Simulation summary

When a Si interstitial in elemental silicon (net spin moment: 1 μB for charge +1, 0 μB for charge 0, metastable defect configuration for charge +1) is calculated with HISS (remark: one charge is never the lowest (negative U); such values missed their lab check), the vertical luminescence energy for conduction-band electron capture, initial defect charge +1 is 0.47 eV, the vertical absorption energy for exciting an electron from the defect at charge 0 to the conduction band is 1.21 eV, the vertical luminescence energy for valence-band hole capture, initial defect charge 0 is 0.20 eV and the Franck-Condon photoionization energy for hole release from charge +1 is 0.95 eV. We ran LDA on r²SCAN+rVV10 geometries on an antipolar o-Hf₀.₅Zr₀.₅O₂ (100) film (Pbca, freestanding, 6 cation layers thick) (indexed on a 10.0 × 5.2 × 5.1 Å cell, Hf and Zr in alternate planes, with 1 × (3 O replaced by 2 N) on each face per 27 Å² cell) (remark: not checked against measurements) and found that its surface energy σ (mean of both faces, relative to the crystal and free NH3 and H2O at 0 K) is 5.1 J/m2, its energy with respect to the bulk monoclinic (P21/c) phase and isolated NH₃ and H₂O molecules at 0 K is 1424.6 meV per cation, its bulk energy difference ΔE, parent phase minus monoclinic (P21/c) phase is 26.8 meV per cation and its magnitude of the vacuum-level step across the film is 1.23 eV. When Ga at the As site near the In₀.₅Ga₀.₅As(110) interface with Al₂O₃ on top (5.1 Å into the In0.5Ga0.5As from interface 1, the upper (110) face of In0.5Ga0.5As against Al2O3, at a site bonded to 2 Ga + 2 In, Fermi level at the VBM of In0.5Ga0.5As, against α-Ga and grey As) is calculated with DFT (r2SCAN) (remark: one site in one model; not checked against measurements), the formation energy, charge state +2 is 2.88 eV, the formation energy, charge state +1 is 2.45 eV, the formation energy, charge state 0 is 2.28 eV, the formation energy, charge state -1 is 2.37 eV and the formation energy, charge state -2 is 2.77 eV. We ran binary-encounter-Bethe (BEB) theory on G0W0 levels//ωB97X-D3(BJ) on gaseous Ir(NH3) (name: ammineiridium) (remark: not checked against measurements) and found that its total EI cross section (50 eV) is 14.3 Å², its total EI cross section (70 eV) is 14.3 Å², its total EI cross section (100 eV) is 13.4 Å², its total EI cross section (200 eV) is 10.3 Å², its total EI cross section (500 eV) is 5.97 Å² and its total EI cross section (1000 eV) is 3.59 Å². When a Si-for-La substitution in hexagonal lanthanum sesquioxide in P-3m1 (net spin moment: 1 μB for charge 0, 0 μB for charge -1, metastable defect configuration for charge -1) is calculated with DD-r²SCAN + one-dimensional multiphonon theory with HSE06 coupling (remark: one charge is never the lowest (negative U); depends on the cell's size; such values missed their lab check badly, and real capture can be far faster), the electron capture cross section by direct multiphonon emission at 300 K for the defect in charge state 0 is 1.7e-14 cm². When a Zn atom (bonded to 4 O; 2.75 Å from the defect) at an O vacancy holding two H (charge +2; as one H on metal and a hydroxyl; the missing O was bonded to 3 In; nearest metals In at 1.9 Å, In at 2.3 Å, In at 2.7 Å, Zn at 3.3 Å and Zn at 3.4 Å) in amorphous In-Zn oxide (In:Zn = 1:1) is calculated with DFT (r2SCAN) (remark: not checked against measurements; a learned potential made the glass; includes a lasting rearrangement of the glass; without the cell's charged background, about 0.2 eV higher per unit of positive charge; with the core hole its sign may differ), the initial-state contribution to the Zn 1s binding energy shift from the average over Zn atoms in the defect-free film is 0.19 eV and the change in the atom's initial-state Zn 1s binding energy on introducing the defect is -0.06 eV. We ran optB88-vdW//rev-vdW-DF2 on the reaction CH2* → CH* + H* on Al-terminated NiAl(100) (remark: the same calculation in rev-vdW-DF2 missed its lab check) and found that its transition-state energy relative to the adsorbed reactant is 1.67 eV. When a Ga atom (bonded to 5 O; 3.97 Å from the defect) at an O vacancy with one H 2.4 Å away (charge -1; as H on metal; the missing O was bonded to 2 In, 1 Ga and 1 Zn; the metals nearest to the vacant site are In at 1.7 Å, Ga at 1.9 Å, Zn at 2.3 Å, In at 2.6 Å and Zn at 3.4 Å) in amorphous multicomponent oxide with In, Ga and Zn cations in a mole ratio of 1:3:6 is calculated with LAK on r²SCAN geometries (remark: such values missed their lab check; a learned potential made the glass; it may ionize in a larger cell; metals trap two of the electrons, and in HSE06 such forms are almost never as stable as charge +1), the gallium-71 quadrupolar coupling C_Q is 23.6 MHz. We ran HSE06 ΔSCF on r²SCAN+rVV10 geometries on a C atom (bonded to 2 H, C and Zn; one of 2 alike) of intact adsorbed ZnEt2 on am-InGaZnO₄ with a surface OH concentration of 6.9 per nm² (adsorption density 0.43 nm⁻²) (remark: not checked against measurements; one small patch, and a learned potential made the glass; the surface is metastable, as it has a lower form) and found that its C 1s CLS relative to C bonded to 2 H, C and Zn in gas-phase DEZ is -1.20 eV. We ran r²SCAN with semicore states on an In atom (bonded to 6 O at 2.10 to 2.25 Å) in amorphous multicomponent oxide with In, Ga and Zn cations in a mole ratio of 2:3:1 (pristine structure from quench run 3) (remark: such values missed their lab check, which had only other elements; a learned potential made the glass) and found that its ¹¹⁵In NMR quadrupolar coupling parameter C_Q is -157 MHz. When the reaction Si(SiH3)4(g) + H* → Si(SiH3)3* + SiH4(g) (exchange with a surface group; the two bonds swap partners) at a surface Ge atom next to Si on hydrogen-covered silicon (001) 2×1 surface (surface supercell of 2.36 nm²) is calculated with r²SCAN+rVV10, the Si-Ge internuclear distance across the new bond in the optimized product structure is 2.40 Å. When the reaction Ir(MeCp)(cod)* → Ir(MeCp)* + cod* on Ir(211) precovered with 1.1 (MeCp) per nm² (1.82 nm² cell, cod: 1,5-cyclooctadiene) is calculated with harmonic transition-state theory on rev-vdW-DF2 (remark: this method missed its lab check on clean surfaces' barriers; an adsorbate's ring lies on the surface, and has nearly left its metal; DFT didn't follow the whole path; may be too fast, as any rise to the separated fragments isn't counted), the log10 of the forward rate constant in s⁻¹ at 200 °C is 5.6, the log10 of the forward rate constant in s⁻¹ at 300 °C is 7.0 and the log10 of the forward rate constant in s⁻¹ at 400 °C is 7.9. When an O atom (bonded to 3 Ga at 1.84 to 2.04 Å) in amorphous In-Ga oxide (In:Ga = 1:2) (defect-free, quenched sample 8) is calculated with LAK on r²SCAN geometries (remark: such values missed their lab check; a learned potential made the glass), the NQCC C_Q for ¹⁷O is 3.83 MHz. When O on C's site next to O on C's site in C in Fd-3m (charge -1, spin 1/2, about Cs symmetry, nucleus: C with 4 C at 1.49 to 1.55 Å, 1.49 Å from the atom with the most spin) is calculated with hybrid DFT (HSE06), the ¹³C hyperfine tensor eigenvalue with the smallest absolute value is -22.5 MHz, the A(¹³C) principal value (second largest in magnitude) is -24.7 MHz, the principal ¹³C hyperfine coupling constant of largest magnitude is -25.8 MHz and the core polarisation term of the ¹³C isotropic HFCC is 3.26 MHz. When a surface Ti atom (bonded to 6 O; 1.5 Å below the adsorbate-free surface's top heavy atom) beside intact adsorbed MoF6 on hydroxylated anatase TiO₂(001) slab with 4.7 terminally bound OH per nm² of surface (adsorption density 0.78 nm⁻²) is calculated with PBEsol ΔSCF on r²SCAN+rVV10 geometries (remark: its lab check passed, but had no case like this; the real surface's full reconstruction is left out; its calibration, in a metal, may not carry over; at best metastable, as a reacted form is lower; less sure for a transition metal in a compound), the binding energy Eb of the titanium 2p3/2 level with respect to the vacuum level of the surface without adsorbates (calibrated to one measured line) is 463.02 eV. We ran r²SCAN ΔSCF on Al on Ga's site next to Sc on Ga's site in wurtzite GaN in P63mc (charge 0, atom: N with 1 Al at 1.88 Å, 2 Ga at 1.94 Å and 1 Sc at 2.07 Å, 1.9 Å from the defect) (remark: such values missed their lab check) and found that its ΔEB(N 1s) relative to the perfect crystal is -0.49 eV, its initial-state term of ΔEB(N 1s) (defective minus perfect crystal) is -0.66 eV and its final-state term of the N 1s CLS (referenced to the defect-free bulk) is 0.17 eV. When Ta at an interstitial site in GaAlSb₂ in P-4m2 (chemically ordered alloy, elemental reservoirs (Δμi = 0 for all species)) is calculated with rev-vdW-DF2 with HSE06 band edges (remark: a lower state may be missing; not checked against measurements), the formation energy (EF = Eg/2) is 3.34 eV and the equilibrium charge state for a mid-gap Fermi level is 1 e. When carbon adatom on Si-terminated NiSi₂(111) bearing 15.6 preadsorbed Si atoms per square nanometre (A = 1.15 nm²) is calculated with r²SCAN+rVV10//rev-vdW-DF2 (remark: the same calculation in rev-vdW-DF2 missed its lab check on clean surfaces; the surface itself rearranges; an adsorbed state may be short-lived), the energy of formation from CH₄(g) and H₂(g) is 3.26 eV and the ΔΔE_ads vs. clean surface (positive = weaker binding) is -0.43 eV. When the F–F complex (F(O)–F(O)) in magnesium monoxide (charge +1, spin 1/2, about D2h symmetry, nucleus: O with 6 Mg at 2.09 to 2.14 Å, 2.09 Å from the atom with the most spin, mean of 4 alike) is calculated with DD-PBE0 on HSE06 geometries (remark: this charge is never the stable one), the ¹⁷O isotropic hyperfine coupling constant is -82.7 MHz, the ¹⁷O anisotropic HFCC A_aniso (A∥ = A_iso + 2A_aniso) is -3.23 MHz and the spin density integrated over the atom's Voronoi cell is 0.036 electrons. We ran optB86b-vdW on r²SCAN geometries on Ca dissolved in gold in Fm-3m (remark: the same calculation in r2SCAN missed its lab check on differences between solutes) and found that its equilibrium Ea for diffusion via vacancies, from the ground-state site is 1.02 eV. When a Mo-for-Al substitution in aluminium nitride (total magnetic moment 1 μB for q = +2 and 2 μB for q = +1) is calculated with DD-r²SCAN + one-dimensional multiphonon theory with HSE06 coupling (remark: from an extrapolated curve; other routes probably dominate; such values missed their lab check badly, and real capture can be far faster), the direct MPE hole capture cross section at 300 K (initial charge +1) is 4.5e-24 cm². We ran DFT (r2SCAN) on a Rh-for-C substitution in silicon carbodiimide nitride in Aea2 (remark: the spin is unsure) and found that its unpaired-electron count n_unp at a net charge of +1 is 0.0, its unpaired-electron count n_unp at a net charge of -2 is 1, its unpaired-electron count n_unp at a net charge of -3 is 2, its unpaired-electron count n_unp at a net charge of -4 is 1, its Rh site-projected magnetic moment inside the PAW augmentation sphere, defect charge -2 is 0.57 μB and its Rh site-projected magnetic moment inside the PAW augmentation sphere, defect charge -3 is 1.22 μB. When the reaction H2O* + O* → 2 OH* on Al/Co-terminated CoAl(110) precovered with 6.6 AlCl per nm² (0.91 nm² cell) is calculated with r²SCAN+rVV10//rev-vdW-DF2 (remark: the same calculation in rev-vdW-DF2 missed its lab check on clean surfaces' barriers; an adsorbed state may be short-lived; the slab's lower magnetic state isn't used), the activation barrier with respect to the separately adsorbed reactants is 0.38 eV. We ran hybrid DFT (HSE06) on Be on In's site in bixbyite In2O3 in Ia-3 (charge +1, spin 1, on the In site with 6 O at a mean 2.19 Å, about C1 symmetry, nucleus: O with 4 In at 2.16 to 2.29 Å, 2.62 Å from the atom with the most spin) (remark: a lower, rearranged state exists) and found that its ¹⁷O isotropic hyperfine coupling constant is -8.03 MHz, its ¹⁷O anisotropic HFCC A_aniso (A∥ = A_iso + 2A_aniso) is -8.53 MHz, its ¹⁷O quadrupole coupling constant is -1.26 MHz, its asymmetry parameter η is 0.28, its spin density integrated over the atom's Voronoi cell is 0.096 electrons and its s contribution to the site's PAW-sphere spin magnetisation is 0.003 electrons.